Q: What does r2SCAN+rVV10 give for a neutral iron vacancy (VFe) in Cr$_2$FeO$_4$ (#227) (28-atom cell, from the pure elements) (remark: doubtful: it includes the strain energy of another functional's geometry)?
A: The formation energy is 0.45 eV.

Q: What does GGA-PBEsol give for a neutral arsenic-on-platinum antisite (AsPt) in LaIrSi-type PtBaAs (24-atom cell, from the pure elements)?
A: The formation energy is 1.29 eV.

Task: estimate the PET-OMat-S (machine-learned potential) result for a neutral magnesium-on-zinc antisite (MgZn) in ZnMgGe$_2$O$_6$ (#26) (40-atom cell, from the pure elements).
Answer: formation energy -2.79 eV

Task: estimate the PBE+rVV10L result for a neutral O vacancy in alpha-NaAlO2 (R-3m) (under +1.2% of biaxial strain in the (0001) plane (on the ordered crystal's own axes), 28-atom cell, from the pure elements) (remark: doubtful: it includes the strain energy of another functional's geometry).
Answer: formation energy 6.74 eV

Q: What does GGA-PBE give for a neutral molybdenum-on-ruthenium antisite (MoRu) in RuMo (#187) (36-atom cell, Mo-rich)?
A: The formation energy is 0.94 eV.

Task: estimate the GGA-PBE result for a neutral phosphorus-on-antimony antisite (PSb) in Al$_4$N$_2$SbP (#6) (32-atom cell, from the pure elements).
Answer: formation energy -1.63 eV

Q: What does r2SCAN+D3(BJ) give for a neutral Te-on-Sb antisite in rhombohedral Sb2Te3 (R-3m) (35-atom cell, Sb-rich)?
A: The formation energy is 1.37 eV.

Task: estimate the GGA-PBEsol result for a neutral Sb vacancy (site 1 of 2) in Al6PAs3Sb2 (Pmm2) (24-atom cell, from the pure elements) (remark: doubtful: it includes the strain energy of another functional's geometry).
Answer: formation energy 2.72 eV

Task: estimate the GGA-PBE result for a neutral Si vacancy (site 2 of 9) in GeSi3 (P3m1) (48-atom cell, Si-rich) (remark: doubtful: it includes the strain energy of another functional's geometry).
Answer: formation energy 2.09 eV

Task: estimate the PET-MAD-S 1.6 (machine-learned potential) result for a neutral lithium-on-magnesium antisite (LiMg) (site 7 of 7) in SnMg$_{14}$Li (#38) (32-atom cell, from the pure elements).
Answer: formation energy -0.07 eV

Task: estimate the GGA-PBE result for a neutral gallium-on-scandium antisite (GaSc) in Al$_2$GaScP$_4$ (#123) (under +3% of biaxial strain in the (001) plane, 32-atom cell, from the pure elements) (remark: doubtful: it includes the strain energy of another functional's geometry).
Answer: formation energy 3.04 eV

Task: estimate the r²SCAN result for a neutral arsenic vacancy (VAs) in Mg$_4$Ca$_2$AsN$_3$ (#8) (50-atom cell, from the pure elements) (remark: doubtful: it includes the strain energy of another functional's geometry).
Answer: formation energy 2.80 eV

Q: What does GGA-PBEsol give for a neutral germanium-on-silicon antisite (GeSi) (site 4 of 4) in ordered PtGe$_{0.5}$Si$_{0.5}$ (#6) (32-atom cell, from the pure elements)?
A: The formation energy is 0.46 eV.

Task: estimate the GGA-PBE result for a neutral lithium-on-niobium antisite (LiNb) (site 2 of 2) in Nb$_2$LiNaO$_6$ (#146) (40-atom cell, from the pure elements).
Answer: formation energy 12.29 eV

Task: estimate the GGA-PBE result for a neutral vanadium vacancy ($\mathrm{Vac_{V}}$) in VRb$_4$S$_4$ (#215) (36-atom cell, from the pure elements).
Answer: formation energy 1.49 eV

Task: estimate the MACE-MPA-0 (machine-learned potential) result for a neutral silicon vacancy (VSi) in TiGeSi$_2$O$_8$ (#71) (36-atom cell, from the pure elements).
Answer: formation energy 13.15 eV

Q: What does SCAN give for a neutral tellurium vacancy (VTe) (site 1 of 3) in ordered GaTe$_{0.5}$Se$_{0.5}$ (#8) (36-atom cell, from the pure elements) (remark: doubtful: it includes the strain energy of another functional's geometry)?
A: The formation energy is 2.25 eV.

Task: estimate the PET-OMat-S (machine-learned potential) result for a neutral niobium-on-silicon antisite (NbSi) (site 1 of 2) in ScSi$_2$NbO$_8$ (#119) (36-atom cell, from the pure elements).
Answer: formation energy 2.62 eV

Q: What does GGA-PBE give for a neutral N vacancy in Ti2CN (R-3m) (28-atom cell, from the pure elements)?
A: The formation energy is 2.31 eV.

Task: estimate the optB88-vdW result for a neutral Sn-on-Pb antisite in SnPbSSe (R3m) (28-atom cell, from the pure elements) (remark: doubtful: it includes the strain energy of another functional's geometry).
Answer: formation energy 0.16 eV

Q: What does MACE-MPA-0 (machine-learned potential) give for a neutral oxygen interstitial ($\mathrm{O_{i}}$) in ordered Sn$_{0.4}$Si$_{0.6}$ (#8) (30-atom cell, Si-rich)?
A: The formation energy is -2.01 eV.

Task: estimate the PW91 result for a neutral titanium vacancy (VTi) in Ru$_2$NbTi (#225) (32-atom cell, from the pure elements) (remark: doubtful: it includes the strain energy of another functional's geometry).
Answer: formation energy 1.57 eV

Task: estimate the PBE+D3(BJ) result for a neutral phosphorus vacancy (VP) in chalcopyrite ZnGeP$_2$ (#122) (32-atom cell, from the pure elements) (remark: doubtful: it includes the strain energy of another functional's geometry).
Answer: formation energy 2.05 eV

Task: estimate the AM05 result for a neutral Al interstitial in Ga4Al2P5N (C2) (36-atom cell, from the pure elements) (remark: doubtful: it includes the strain energy of another functional's geometry).
Answer: formation energy 2.65 eV